Simulation summary

Cu2CdSiSe2Te2 in Fmm2, -1.5% biaxial strain in the (100) plane; HSE; distance from Cu to its farthest first-shell neighbor: 2.565 angstrom; out-of-plane strain ε⊥ for the (100) orientation: 1.332 %